{"formula": "Cu2MnSnSe4", "sg": "I-4", "xc": "r2SCAN+rVV10", "calculated energy gap [eV]": 0.22, "experiment": "band gap 0.88 eV (kesterite, direct)"}
{"formula": "Al2EuSi2", "sg": "P-3m1", "xc": "r2SCAN+U", "E(trivalent) − E(divalent) [eV per ion]": 0.79, "volume contraction on going from the divalent to the trivalent state [%]": 6.7}
{"formula": "Ca3ZnCr8O16", "sg": "P-4m2", "xc": "r2SCAN+U", "maximum on-site magnetic moment [μB]": 2.47, "saturation magnetic polarisation Js [T]": 0.00, "energy advantage of parallel spin alignment over the best alternative arrangement [meV per magnetic atom]": -5}
{"formula": "cubic lanthanum trihydride", "xc": "DFT-HSE06", "calculated Eg^dir [eV]": 0.42, "experiment": "optical gap 1.87 eV"}
{"formula": "GaMnPd", "sg": "P63/mmc", "xc": "DFT-PBE", "maximum on-site magnetic moment [μB]": 3.49, "saturation magnetic polarisation Js [T]": 0.94, "absolute DOS spin polarization at EF [%]": 31, "energy advantage of parallel spin alignment over the best alternative arrangement [meV per magnetic atom]": 5}
{"formula": "Li2O5V2Zr", "sg": "C2/m", "xc": "DFT-r2SCAN", "mean atomic volume [A^3/atom]": 9.6}
{"formula": "NbO4Ru", "sg": "I41md", "case": "double counting: following, kelvin: 600", "xc": "PBEsol+DMFT at 600 K", "relative DMFT spectral weight of the magnetic ions at the poorer gap edge (taken as 0 for no gap or a gap set by a wide band) [%]": 0.0}
{"formula": "CoFe2KNaO5", "sg": "P21", "xc": "DFT-r2SCAN", "formation energy per atom [eV/atom]": -1.61}
{"formula": "F6FeKNi", "sg": "Imma", "xc": "r2SCAN+U", "formation energy per atom [eV/atom]": -2.63}
{"formula": "CaCo3Si2", "sg": "Imma", "xc": "DFT-r2SCAN", "maximum on-site magnetic moment [μB]": 0.94, "saturation magnetic polarisation Js [T]": 0.00, "absolute DOS spin polarization at EF [%]": 0.0, "energy advantage of parallel spin alignment over the best alternative arrangement [meV per magnetic atom]": -25}
{"formula": "BGa2Ir6", "sg": "Fm-3m", "xc": "DFT-r2SCAN", "formation energy per atom [eV/atom]": -0.18}
{"formula": "B2BeO6Sn", "sg": "R-3", "xc": "DFT-r2SCAN", "optical dielectric constant calculated with r2SCAN": 3.51}
{"formula": "N3RaU", "sg": "Pm-3m", "xc": "DFT-PBE", "net spin moment [μ_B/atom]": 0.00}
{"formula": "BiCl2CuS", "sg": "Cmcm", "case": "gap: HSE06, wavelength: 1550, thickness: 500", "xc": "PBE with spin-orbit coupling, by independent particles and with the shift to HSE06's gap, where absorption reaches 1 per μm", "optical absorption edge (taken at α = 1 μm⁻¹, SOC included) [eV]": 1.54}
{"formula": "Si5O(PO4)6 (silicon oxide phosphate)", "sg": "R-3", "xc": "DFT-r2SCAN", "mean atomic volume [A^3/atom]": 12.0}
{"formula": "Fe2VAl", "sg": "Fm-3m", "xc": "DFT-r2SCAN", "mass per unit volume [g/cm^3]": 6.96, "cohesive energy (E_coh) [eV/atom]": 4.66}